Simulation summary

At the HSE06 hybrid DFT level, Rb3ICl2F6 (C2/m) (remark: doubtful: it includes the strain energy of another functional's geometry) shows a RbClF2–RbIF2 mixing energy (R-3m endmembers as reference) of 3.009 meV/atom.